Simulation summary

| compound | symmetry | system | functional | remark | result |
|---|---|---|---|---|---|
| SiHCH2CHCH2 adsorbed on Si-terminated MnP-type RhSi(011) (axes b < a < c) | - | - | rev-vdW-DF2 | - | Bader net charge Q_ads -0.65 e; ΔΦ_ads at an area of 1.58 nm² per adsorbate -0.26 eV; ω_max of the adsorbate (harmonic) 2972 cm⁻¹ |
| Yb:HfO2 in the non-polar Pbcn phase, with Yb on 6.25% of cation sites and compensating V_O on 1.56% of O sites | - | stress-free, Hf30Yb2O63 SQS supercell, one configuration | DFT (PBEsol) | not checked against measurements | relative energy (polar Pca2_1 phase = 0) 83.5 meV per formula unit |
| alpha-quartz SiO2 | P3221 | S on O's site next to a vacancy of O, net spin 1 μB at charge +1 and 0 μB at charge 0, in a metastable form at charge +1 | r2SCAN meta-GGA | one charge is never the lowest (negative U); such energies were too low in their lab check | vertical emission energy for radiative electron capture at charge state +1 4.72 eV; vertical photoionisation energy for electron release from charge state 0 6.57 eV; vertical optical transition energy for hole ionization at q = +1 1.88 eV |
| gas-phase reaction SiH2Cl2 + HF → SiHFCl2 + H2 | - | - | transition-state theory on ωB97M(2)//PBE0-D3(BJ) | not checked against measurements; the barrier from the reactants' complex may be much higher | log10 k_eff (s⁻¹) per molecule at 100 Pa co-reactant pressure and 200 °C -11.2; log10 k_eff (s⁻¹) per molecule at 100 Pa co-reactant pressure and 300 °C -8.7; log10 k_eff (s⁻¹) per molecule at 100 Pa co-reactant pressure and 400 °C -6.9 |
| reaction Mo(N(CH3)2)4(g) + 4 (CH3)2NNH2(g) → Mo(s) + 4 CH3NCH2(g) + 8 HCN(g) + 14 H2(g) | - | - | ωB97M(2) with measured sublimation enthalpies | the same calculation in ωB97M-V missed its lab check | Δ_rH(298 K) 10.41 eV |
| organosilicate glass (SiCOH) with CH3/Si = 2/3 (Si27C18O45H54 model) | - | reaction Si-O + HBr → Si-Br + H-O of one molecule with one Si-O bond, at one typical 1.62 Å bond of the attacked SiO4 unit, leaving O shared by 2 Si with a bond angle of 139°, transition-state values | r²SCAN+rVV10 | the glass is a bond-switching model | net charge on the attacked Si by Bader partitioning 3.18 e; QTAIM charge of the leaving O atom -1.54 e; atoms-in-molecules (AIM) net charge of the molecule's bromine -0.66 e; AIM charge on the hydrogen atom being transferred 0.63 e |
| HfO2(-111) (monoclinic, clean surface) | - | ordered monolayer of the phosphonic acid C8H19O3P (R-PO(OH)2 → RPO3H* + H*, R = octyl, H* on a surface anion), 2.29 molecules/nm², 1 per cell | BEEF-vdW on rev-vdW-DF2 geometries | this kind of calculation missed its lab check; such changes were mostly too negative; protons moved, so the layer isn't quite the equation's product | work function change upon coating (vacuum level shift, no band bending) -1.18 eV |
| wurtzite GaN with Sb on 25% of the cation sites | - | stress-free, one quasi-random Ga36Sb12N48 cell | DFT-LDA | not checked against measurements; the gap is narrow, which makes responses unsure | static k value perpendicular to the c-axis at fixed strain 23.10; low-frequency dielectric constant for E ∥ c, clamped cell 20.25 |
| pristine rhodium (111) substrate | - | surface Rh atom (bonded to 9 Rh, and to N and 3 Si of the adsorbate; level with the adsorbate-free surface's top heavy atom) beside reacted trisilylamine (split into H3NSi3 (on Rh) and 6 × H (on Rh)), at a coverage of 1.01/nm² | r²SCAN+rVV10 | other products may be lower | d_min(Rh–Rh) 2.64 angstrom; longest Rh-Rh bond distance 2.70 angstrom; Rh–N bond length to the adsorbate 2.20 angstrom; Rh–Si bond length to the adsorbate 2.61 angstrom |
| the reaction Ir(CH2CHCH2)3* → Ir(CH2CHCH2)2(CH2CCH2)* + H* on Ir(211) | - | - | rev-vdW-DF2 | this method puts whole depositions too far uphill | ΔE of reaction with adsorbates at infinite separation -0.86 eV |
| InGaZnO4 | P2/m, monoclinic | Zn-on-Ga antisite, ordered-cation model, N↑ − N↓ equivalent to 2 μB at q = +1 and 1 μB at q = 0, q = +1 not in its lowest-energy configuration but a metastable one | r2SCAN meta-GGA | one charge would lose its carrier to a band; depends on the cell's size | configuration coordinate displacement ΔQ for the +1/0 transition 0.58 amu^½ Å; maximum ionic displacement between the +1 and 0 charge states 0.03 angstrom |
| (0001) facet of a graphite crystal | - | one impact of a neutral 36 eV Ar atom, incident along the normal, on a line that passes 0.08 Å from C at the top and 1.36 Å from C at the top, slab at 0 K, at the moment of the greatest force on the projectile | r²SCAN+rVV10 on r²SCAN geometries | not checked against measurements; one trajectory, not a mean | potential energy referenced to the undisturbed surface and a distant projectile 18.15 eV |
| Ge | P63/mmc, hexagonal | Se on Ge's site at the I3 (T2) stacking fault on (0001), charge state 0 | r²SCAN (VASP) | - | Q_Bader(Se), site nearest the fault plane -0.5 e; minimum Se–Ge separation for the site nearest the fault plane 2.611 angstrom; off-center displacement of Se at the site closest to the fault plane 0.01 angstrom; Q_Bader(Se), far from the fault -0.5 e; shortest nearest-neighbour distance d(Se–Ge) at a site remote from the fault 2.623 angstrom; Se off-site displacement (far from the fault plane) 0.01 angstrom |
| gas-phase dissociation SnPhCl3⁻ → SnPhCl2⁻ + Cl | - | - | ωB97M-V//ωB97X-D3(BJ) | not checked against measurements | energy of dissociation at 0 K 2.32 eV |
| β-Si3N4 | - | Pt interstitial, spin-polarized, total moment 0 μB at charge state 0 and 1 μB at charge state -1 | HISS + one-dimensional multiphonon theory with HSE06 coupling | one charge is never the lowest (negative U); such values missed their lab check badly, and real capture can be far faster | electron trapping cross-section at 300 K, direct multiphonon mechanism, trap charge 0 before capture 5.4e-16 cm² |
| the reaction AlH2I* → AlH2* + I* on Al-terminated Al3Ta(110) | - | - | r²SCAN+rVV10//rev-vdW-DF2 | this method puts whole depositions too far uphill | ΔE of reaction with adsorbates at infinite separation 0.53 eV |
| W | Im-3m | in biaxial tension in (110), equal strains in the plane, free along its normal | r2SCAN meta-GGA | past the first instability in r2SCAN | in-plane normal stress along [001] at maximum stress (tension positive) 27.3 GPa; normal stress σ acting in the plane at 90° to [001], at the highest point of the stress-strain curve (σ > 0 in tension) 33.1 GPa; minimum W–W distance at maximum stress among atoms that are neighbors in the unstrained crystal 2.68 angstrom; d_max(W–W) at peak stress over the neighbour pairs of the undeformed lattice 3.48 angstrom |
| H_i in a-In-Ga-Zn-O (In:Ga:Zn = 1:3:2) | - | N = 168 atoms, sample 8 | HISS + transition-state theory with r²SCAN prefactors | a learned potential made the glass; the activation energy is too high, to judge by measurements | lg(D / cm² s⁻¹) at 100 °C, Fermi level at E_C, with trapping at charge -1 -26.2; lg(D / cm² s⁻¹) at 200 °C, Fermi level at E_C, with trapping at charge -1 -20.9; lg(D / cm² s⁻¹) at 300 °C, Fermi level at E_C, with trapping at charge -1 -17.4; lg(D / cm² s⁻¹) at 400 °C, Fermi level at E_C, with trapping at charge -1 -14.9 |
| pristine RuAl (110) facet | - | C atom (bonded to H, 2 C and Ru; one of 3 alike) of intact adsorbed (2,4-dimethylpentadienyl)(ethylcyclopentadienyl)ruthenium, at a coverage of 1.00/nm² | RPBE ΔSCF on r²SCAN+rVV10 geometries | its lab check passed, but had no case like this; partly dissociated, with a bond stretched by over 18% | carbon 1s electron binding energy below the Fermi level after calibration against a single experimental peak 284.09 eV |
| amorphous In-Ga-Zn oxide (In:Ga:Zn = 5:1:6) | - | O atom (bonded to 1 In, 2 Ga and 1 Zn; 3.04 Å from the defect) at an O vacancy (charge 0; the missing O was bonded to 1 In, 1 Ga and 1 Zn; nearest metals Ga at 1.5 Å, Zn at 1.7 Å, In at 2.4 Å, Zn at 3.2 Å and In at 3.7 Å) | r2SCAN meta-GGA | such values missed their lab check; a learned potential made the glass | ¹⁷O QCC (C_Q) -2.49 MHz; quadrupolar asymmetry parameter η_Q 0.89 |
| free pair of neutral chlorine and scandium atoms | - | zero of energy at infinitely separated atoms, lowest electronic state obtained | scalar-relativistic PBE0 | not checked against measurements | pair potential V(r) at r = 0.15 Å 12209.7 eV; pair potential V(r) at r = 0.2 Å 7013.2 eV; pair potential V(r) at r = 0.25 Å 4499.4 eV; pair potential V(r) at r = 0.3 Å 3024.8 eV; pair potential V(r) at r = 0.35 Å 2069.0 eV; pair potential V(r) at r = 0.4 Å 1465.4 eV |
| the reaction Al(C2H5)F* → Al(C2H5)* + F* on Al/Ni-terminated NiAl(110) | - | - | rev-vdW-DF2 | - | Al-F bond length in the transition state (breaking bond) 2.77 angstrom; rigid-slab imaginary frequency at the first-order saddle point, given as a positive number 60 cm⁻¹; net Bader charge of the adsorbate at the transition state 0.03 e; ZPE(TS) − ZPE(reactant state) -0.02 eV |
| a single Mo adatom on two layers of pseudomorphic Ru on Cu(111) | - | - | DFT (PBEsol) | the adatom is partly embedded, or the surface buckles under it; probably depends on the cell's size; the added element's arrangement is assumed | energy change when the adatom swaps with a surface atom -0.046 eV |
| Re | P63/mmc, hexagonal | H interstitial, lowest-energy site, H coordinated by 6 Re | r2SCAN meta-GGA | rough, from a coarse k-mesh | V_rel 1.8 Å^3 |